Calculated properties

## rock-salt TaC (Fm-3m), (110) surface, 7.8 Å film
r2SCAN results
nearest-neighbor distance averaged over all atoms: 2.142 Å
slab thickness d between the centres of the outermost atoms: 6.313 Å
minimum nearest-neighbour distance: 2.085 Å

## CuInSSe (R3m), (11-20) facet, 8.0 Å thin film
PBE results
nearest-neighbor distance averaged over all atoms: 2.369 Å
slab thickness d between the centres of the outermost atoms: 6.473 Å
minimum nearest-neighbour distance: 2.213 Å

## NbS2Se2Sn (Cm), two-dimensional crystal, 1 layer thick
PBE+D3(BJ) results
nearest-neighbor distance averaged over all atoms: 2.528 Å
thickness excluding van der Waals radii: 3.087 Å
length of lattice vector a: 3.585 Å
lattice parameter b: 6.593 Å

## ilmenite-type NaNbO3, (10-11) facet, 17.7 Å thin film
PBEsol results
nearest-neighbor distance averaged over all atoms: 1.970 Å
slab thickness d between the centres of the outermost atoms: 17.26 Å
minimum nearest-neighbour distance: 1.769 Å

## Br2Cr (C2/m), two-dimensional crystal, 2-layer stack
PBE+D3(BJ) results
remark: not the ground state
nearest-neighbor distance averaged over all atoms: 2.528 Å
thickness excluding van der Waals radii: 9.206 Å
average interlayer distance d: 6.170 Å

## AuGaTe2 (P3m1), (11-20) facet, 6.6 Å thin film
LDA results
nearest-neighbor distance averaged over all atoms: 2.623 Å
slab thickness d between the centres of the outermost atoms: 5.116 Å
minimum nearest-neighbour distance: 2.558 Å

## TiAl2 (Cmmm), (010) surface, 12.2 Å film
PBE results
nearest-neighbor distance averaged over all atoms: 2.729 Å
slab thickness d between the centres of the outermost atoms: 10.34 Å
minimum nearest-neighbour distance: 2.683 Å

## PdNiZn2 (Pmmm), (110) surface, 4.3 Å film
PBE results
nearest-neighbor distance averaged over all atoms: 2.496 Å
slab thickness d between the centres of the outermost atoms: 2.549 Å
minimum nearest-neighbour distance: 2.448 Å

## O7Sc2SiTi (Cm), (010) facet, 8.7 Å thin film
PBEsol results
nearest-neighbor distance averaged over all atoms: 1.770 Å
slab thickness d between the centres of the outermost atoms: 7.652 Å
minimum nearest-neighbour distance: 1.622 Å

## NaCl-type BaSe, (001) facet, 16.4 Å thin film
PBEsol results
nearest-neighbor distance averaged over all atoms: 3.239 Å
slab thickness d between the centres of the outermost atoms: 13.07 Å
minimum nearest-neighbour distance: 3.211 Å

## Ga3AsSb2 (P3m1), (11-20) surface, 4.3 Å film
PBE results
nearest-neighbor distance averaged over all atoms: 2.545 Å
slab thickness d between the centres of the outermost atoms: 2.912 Å
minimum nearest-neighbour distance: 2.440 Å

## AlBa2Sb (Amm2), (010) facet, 5.2 Å thin film
PBE results
nearest-neighbor distance averaged over all atoms: 3.071 Å
slab thickness d between the centres of the outermost atoms: 3.275 Å
minimum nearest-neighbour distance: 2.790 Å